According to r²SCAN, Ba2Pd6CuSi in C2/m (remark: metallic, and in good metals electrons carry most of the heat) has a bulk/shear modulus ratio of 2.90, a longitudinal sound velocity of 3.88 km/s, a transverse elastic wave velocity v$_t$ of 1.88 km/s, an average sound velocity of 2.12 km/s, a θ$_D$ of 229 K and a minimum lattice thermal conductivity κ$_{min}$ of 0.56 W m-1 K-1.

At the r²SCAN level, K2Sc(CO3)(PO4) in P21/m shows an energy above the convex hull of 35 meV per atom, an E$_{coh}$ per atom of 5.59 eV/atom and a mass per unit volume of 2.46 g/cc.

At the r²SCAN level, BaMg$_3$Ga$_2$ in C2/m shows a L* value of 80, a CIELAB red-green coordinate a* of 2, a CIELAB b* of -3 and a C*$_{ab}$ of 3.

At the r²SCAN+rVV10 level, BaGeSe$_2$ in C2/c shows a hole mass along the b-axis of 1.2 m₀, a m* of holes at 12° from the normal to (100) of 1.6 m₀ and an effective hole mass along a direction tilted 12° from the c axis of 3.0 m₀.